{"formula": "TcNi2B2(001) surface", "sg": "C2/m", "case": "non-spin-polarized", "xc": "DFT (r2SCAN)", "work function φ [eV]": 5.18}
{"formula": "La4Nb6O19", "sg": "I23", "case": "double counting: following, bands: pbesol, kelvin: 600", "xc": "PBEsol+DMFT at 600 K", "relative DMFT spectral weight of the magnetic ions at the poorer gap edge (taken as 0 for no gap or a gap set by a wide band) [%]": 0.00}
{"formula": "SrPdBi2", "sg": "Cmcm", "xc": "a learned potential, on a structure that the potential relaxed and DFT didn't", "volume after relaxation with a machine-learning interatomic potential instead of DFT [Å³/atom]": 27.71, "formation energy from a machine-learning potential on its own relaxed structure without DFT relaxation [eV/atom]": -0.646, "ML-potential decomposition energy (negative if stable, structure relaxed by the potential and not by DFT) [meV atom⁻¹]": 21}
{"formula": "VNiSi2", "sg": "Immm", "xc": "DFT (r2SCAN)", "E_f [eV/atom]": -0.47}
{"formula": "LiCoPd2Be2", "sg": "P4/mmm", "xc": "DFT (r2SCAN)", "highest magnetic moment on any atom [μ_B]": 0.86, "J_s [T]": 0.00, "magnitude of the spin polarisation P at the Fermi energy [%]": 0.00, "magnetic energy difference ΔE = E_other − E_FM (lowest-energy other order) [meV per magnetic atom]": -20.2}
{"formula": "MnOs3", "sg": "P63/mmc", "xc": "DFT (r2SCAN)", "E_f [eV/atom]": 0.04}
{"formula": "PtAu2O5", "sg": "P-1", "xc": "DFT (r2SCAN)", "mean atomic volume [Å³/atom]": 12.5}
{"formula": "ZrWB4", "sg": "P6/mmm", "xc": "DFT (r2SCAN)", "mean atomic volume [Å³/atom]": 9.4}
{"formula": "LiGdHfO4", "sg": "Pbcm", "xc": "DFT (r2SCAN)", "calculated bandgap energy [eV]": 4.59}
{"formula": "MnCoAl", "sg": "Cmcm", "xc": "DFT (r2SCAN)", "ρ_calc [g cm⁻³]": 6.34, "formation energy ΔE_cp relative to the most competing phases [meV atom⁻¹]": 45, "atomization energy per atom [eV/atom]": 4.20, "Fermi-level density of states [per eV per atom]": 0.26}
{"formula": "BiGaO2", "sg": "P-3", "xc": "r²SCAN+rVV10", "E_f [eV/atom]": -1.53}
{"formula": "MgCr2Te4", "sg": "Fd-3m", "xc": "r²SCAN+rVV10", "E_f [eV/atom]": -0.60}
{"formula": "Ga2C2ON4", "sg": "P1", "xc": "r²SCAN+rVV10", "E_f [eV/atom]": -0.53}
{"formula": "Co3Ni", "sg": "I4/mmm", "xc": "DFT (r2SCAN)", "net magnetic moment μ [μB/atom]": 1.55}
{"formula": "La2CoSn4", "sg": "Amm2", "case": "wavelength: 633, thickness: 10", "xc": "DFT (r2SCAN)", "minimum plasma energy over polarizations [eV]": 1.34, "intermediate-to-maximum principal plasma frequency ratio": 0.53, "reflectivity at 633 nm [%]": 52, "negative of the ratio of the real to the imaginary part of the permittivity at 633 nm": 0.00, "lightness in CIE L*a*b* colour space": 76, "CIELAB red–green component": 1}
{"formula": "ScIBr", "sg": "R3m", "xc": "r²SCAN+rVV10", "mean atomic volume [Å³/atom]": 29.4}
{"formula": "Gd2Ni2O5", "sg": "Pnma", "xc": "r²SCAN+U", "J_s [T]": 0.00, "magnetic energy difference ΔE = E_other − E_FM (lowest-energy other order) [meV per magnetic atom]": -21}
{"formula": "Fe3Ni2Cu3", "sg": "P2/m", "xc": "DFT (r2SCAN)", "shear modulus [GPa]": 55, "Young's modulus [GPa]": 149}
{"formula": "Ni2AlZr2N5", "sg": "P-1", "xc": "DFT (r2SCAN)", "mean atomic volume [Å³/atom]": 10.3}
{"formula": "Cs3RbPb2SnSi", "sg": "Cc", "case": "start: r²SCAN", "xc": "GW (G0W0@r²SCAN)", "calculated bandgap energy [eV]": 1.62}
{"formula": "Co10Be11Al5", "sg": "P4/mmm", "xc": "DFT (r2SCAN)", "bulk elastic modulus [GPa]": 186}
{"formula": "NiV2O5", "sg": "P-1", "xc": "r²SCAN+U", "calculated bandgap energy [eV]": 1.31}
{"formula": "TaBF8", "sg": "P-1", "xc": "r²SCAN+rVV10", "mean atomic volume [Å³/atom]": 12.7}
{"formula": "MgTiNb2", "sg": "P63/mmc", "xc": "DFT (r2SCAN)", "mean atomic volume [Å³/atom]": 18.6}
{"formula": "CdFe4V2O12", "sg": "R3m", "xc": "r²SCAN+U", "mean atomic volume [Å³/atom]": 12.2}
{"formula": "Nd2Tb4O8(O2)", "sg": "C2/m", "xc": "DFT (r2SCAN)", "mean atomic volume [Å³/atom]": 14.2}
{"formula": "SrSb2", "sg": "P21/m", "xc": "r²SCANh", "mean atomic volume [Å³/atom]": 32.6}
{"formula": "NiRh7S12", "sg": "P1", "case": "double counting: fixed, bands: r2scan, kelvin: 600", "xc": "r²SCAN+DMFT at 600 K with a fixed double counting, paramagnetic", "gap in the paramagnetic DMFT spectral function [eV]": 0.0, "maximum persistent local moment μ_loc (one Cartesian component, paramagnetic DMFT) [μ_B]": 0.49, "largest DMFT instantaneous local moment m_inst along the spin quantisation axis [μ_B]": 1.19}
{"formula": "LaCoGe", "sg": "I41md", "xc": "DFT (r2SCAN)", "E_f [eV/atom]": -0.52}
{"formula": "Cu3GaO3", "sg": "P1", "xc": "DFT (r2SCAN)", "highest magnetic moment on any atom [μ_B]": 0.58, "J_s [T]": 0.02, "magnitude of the spin polarisation P at the Fermi energy [%]": 18, "magnetic energy difference ΔE = E_other − E_FM (lowest-energy other order) [meV per magnetic atom]": -55}
{"formula": "W3O5", "sg": "Pnma", "xc": "DFT (r2SCAN)", "mean atomic volume [Å³/atom]": 12.4}
{"formula": "TcAu2Tl5", "sg": "P21/m", "xc": "DFT (r2SCAN)", "ρ_calc [g cm⁻³]": 12.18, "formation energy ΔE_cp relative to the most competing phases [meV atom⁻¹]": 65, "atomization energy per atom [eV/atom]": 2.92, "Fermi-level density of states [per eV per atom]": 0.47}